| compound | symmetry | system | theory | remark | result |
|---|---|---|---|---|---|
| Ag3Ga | Pm-3m | - | r²SCAN | - | stiffness matrix element C44 40.67 GPa; ν (Hill average) 0.393; speed of sound (longitudinal, polycrystalline) 3.639 km s⁻¹; transverse wave speed cT in a polycrystalline solid 1.528 km s⁻¹; Debye temperature from elastic constants 200.3 K |
| PtIrAl2 | I-4m2 | - | MS-PBEl | - | cell volume per atom 14.1 Å³/atom |
| Ta2Cu | Fmmm | - | GGA-PBEsol | - | transverse wave speed cT in a polycrystalline solid 2.034 km s⁻¹; Debye temperature from elastic constants 272.3 K |
| Ca2Tl3Al | Cm | - | r²SCAN | without LO-TO splitting | highest optical phonon frequency at Γ 238 cm-1 |
| CsCoS2 | Immm | - | r²SCAN | - | lattice parameter a 5.367 Å; b-axis lattice constant 7.217 Å; cell length c 12.15 Å; theoretical density 3.613 g/cm³; mean distance to the closest neighbouring atom 2.540 Å; smallest first-neighbour distance of cesium 3.505 Å |
| CsRbGeCl4 | I4mm | [110] axis strained uniaxially by +2% | LDA | without LO-TO splitting | highest optical phonon frequency at Γ 216 cm-1 |
| Sc9Hf2Zr | Immm | - | r²SCAN | - | lowest zone-center optical phonon frequency (negative if imaginary) 70.71 cm-1 |
| BeNbOsGa | F-43m | - | LAK | doubtful | CBM effective mass 0.36 m₀ |
| Cs2SrCdCl6 | Fm-3m | (110) in-plane biaxial strain of -0.8% | r2SCAN+D4 | - | lowest zone-center optical phonon frequency (negative if imaginary) -32.68 cm-1; average electronic part of the relative permittivity 2.754; direction-averaged n(0) 1.659 |
| Ti3CuAl2 | P4/mmm | - | HSE12 | without LO-TO splitting | highest optical phonon frequency at Γ 313 cm-1 |
| Sc2Te3 | C2/c | at 2 GPa | PET-OMAD-S (machine-learned potential) | without LO-TO splitting | highest optical phonon frequency at Γ 258 cm-1 |
| Cs2NaCdF6 | Fm-3m | (001) in-plane biaxial strain of +3.6% | AM05 | without LO-TO splitting | highest optical phonon frequency at Γ 433 cm-1 |
| Ba2AlNbO6 | Fm-3m | [111] axis strained uniaxially by -2.4% | r²SCAN | - | ΔE vs. the undeformed cell 7.718 meV per atom; uniaxial normal stress (compression negative) -8.204 GPa |
| CsCd2BO3BrCl | R3 | - | r²SCAN | without LO-TO splitting | highest optical phonon frequency at Γ 1234 cm-1 |
| Ba2CaB2Se4O2 | P-1 | - | HSE | - | calculated E_gap 3.55 eV |
| Na2HgSiS3Se | Cm | - | r²SCAN | - | average nearest-neighbor distance at the 4-coordinate Na site 2.859 Å |